DFT results

When a surface Ga atom (bonded to 3 N, and to O of the adsorbate; level with the adsorbate-free surface's top heavy atom) beside intact adsorbed acetic acid on pristine GaN (10-10) facet (at a coverage of 1.01/nm²) is calculated with r2SCAN on r2SCAN+rVV10 geometries (remark: at best metastable, as a reacted form is lower), the Bader charge of Ga (ground state) is 1.68 e and the Bader charge of Ga (with the core hole, counting its charge) is 2.00 e.

When SiI4 adsorbed on Si-terminated ZrSi2(021) (axes c < a < b) is calculated with rev-vdW-DF2 (remark: this method missed its lab check; some starts fell apart, so it may be short-lived), the adsorption energy (negative if bound) is -1.67 eV and the formation energy (against HI(g), SiH4(g) and H2(g)) is -4.33 eV.

We ran HISS on vacant O site near the boundary between non-crystalline SiO2 and non-crystalline InGaZnO4 (z = 3.3 Å into a-InGaZnO4 (z = 0 at interface 1), bonding neighbors: 1 Ga, 1 In, 2 Zn) (remark: one site in one model; includes a wider rearrangement of the stack; not converged with the cell's size; a lower structure may be missing; the same calculation in HSE06 missed its lab check) and found that its effective correlation energy U (charge +1) is -0.62 eV.

We ran PBE0-D3(BJ)//ωB97X-D3(BJ) on the gas-phase electron-impact dissociative ionization HfF3(NH2) + e⁻ → F⁺ + HfF2(NH2) + 2e⁻ (remark: not checked against measurements) and found that its thermochemical threshold energy at 0 K is 24.17 eV.